Simulation summary

With GGA-PBEsol, we obtain for a neutral titanium-site vacancy in WTiBSe [P-6m2] (supercell size: 32 atoms) a mean outward relaxation of the nearest neighbours around the defect of -0.076 Å and a maximum atomic displacement in the host lattice of 0.108 Å. With PBE+D3(BJ), we obtain for a neutral S vacancy in InGaSSe [R3m] (28-atom cell) a mean outward relaxation of the nearest neighbours around the defect of -0.195 Å and a maximum atomic displacement in the host lattice of 0.209 Å. With GGA-PBEsol, we obtain for a neutral N vacancy (site 2 of 3) in W4MoN5 [P-6m2] (40-atom cell) a mean outward relaxation of the nearest neighbours around the defect of -0.029 Å and a maximum atomic displacement in the host lattice of 0.120 Å. With GGA-PBEsol, we obtain for a neutral carbon-site vacancy in ZnCdC4N4S4 [I-4] (supercell size: 28 atoms) a mean outward relaxation of the nearest neighbours around the defect of -0.301 Å and a maximum atomic displacement in the host lattice of 0.997 Å. Calculations on a neutral molybdenum-site vacancy in Chevrel-phase Mo6LaS8 (supercell size: 30 atoms) with r²SCAN yield a mean outward relaxation of the nearest neighbours around the defect of -0.024 Å and a maximum atomic displacement in the host lattice of 0.113 Å. Calculations on a neutral In vacancy in InAlN2 [P3m1] (36-atom cell) with GGA-PBEsol yield a mean outward relaxation of the nearest neighbours around the defect of 0.050 Å and a maximum atomic displacement in the host lattice of 0.183 Å. Calculations on a neutral phosphorus-site vacancy in CuAu-ordered In0.5Ga0.5P (supercell size: 32 atoms) with GGA-PBE yield a mean outward relaxation of the nearest neighbours around the defect of -0.155 Å and a maximum atomic displacement in the host lattice of 0.476 Å. With LDA, we obtain for a neutral titanium-site vacancy in Ni5Ti [F-43m] (supercell size: 24 atoms) a mean outward relaxation of the nearest neighbours around the defect of 0.014 Å and a maximum atomic displacement in the host lattice of 0.061 Å. With GGA-PBE, we obtain for a neutral zinc-site vacancy (next to 4 Se) in Zn3SSe2 [P63mc] (supercell size: 36 atoms) a mean outward relaxation of the nearest neighbours around the defect of -0.138 Å and a maximum atomic displacement in the host lattice of 0.153 Å. With GGA-PBE, we obtain for a neutral silicon-site vacancy in FeB-type TiSi (supercell size: 32 atoms) a mean outward relaxation of the nearest neighbours around the defect of -0.021 Å and a maximum atomic displacement in the host lattice of 0.129 Å. Calculations on a neutral Ta vacancy in TaSi2 [P3212] (27-atom cell) with GGA-PBE yield a mean outward relaxation of the nearest neighbours around the defect of -0.076 Å and a maximum atomic displacement in the host lattice of 0.171 Å. With r²SCAN, we obtain for a neutral aluminum-site vacancy in AlTi6SiC4 [P-6m2] (supercell size: 48 atoms) a mean outward relaxation of the nearest neighbours around the defect of 0.005 Å and a maximum atomic displacement in the host lattice of 0.060 Å. With r²SCAN, we obtain for a neutral oxygen-site vacancy in Na2SeO4 [Fddd] (supercell size: 28 atoms) a mean outward relaxation of the nearest neighbours around the defect of -0.225 Å and a maximum atomic displacement in the host lattice of 0.282 Å. Calculations on a neutral tungsten-site vacancy in AlWNbC [P-6m2] (supercell size: 32 atoms) with r²SCAN yield a mean outward relaxation of the nearest neighbours around the defect of -0.039 Å and a maximum atomic displacement in the host lattice of 0.086 Å. Calculations on a neutral P vacancy in AgPS3 [C2/m] (30-atom cell) with GGA-PBEsol yield a mean outward relaxation of the nearest neighbours around the defect of -0.391 Å and a maximum atomic displacement in the host lattice of 1.665 Å. With LDA, we obtain for a neutral phosphorus-site vacancy (next to 1 Al and 3 Ga) in AlGaNP [P3m1] (biaxially strained by -1% in the (0001) plane (ordered-cell indices), supercell of 32 atoms) a mean outward relaxation of the nearest neighbours around the defect of -0.108 Å and a maximum atomic displacement in the host lattice of 0.490 Å.